crystal  space group  system  theory  remark  E − E(C2/m order, 67% unlike pairs) [meV per atom]
monoclinic Au2AgCsSe2  C2/m, monoclinic  ordered, space group C2/m, 33% unlike pairs  PBEsol  -  8.439
monoclinic Cu6Ba3SiGe2  C2/m, monoclinic  ordered, space group C2/m, 56% unlike pairs  HSEsol  doubtful: it includes the strain energy of another functional's geometry  -0.116